According to r2SCAN, orthorhombic LaS2 has a net magnetic moment of 0.00 μB/atom.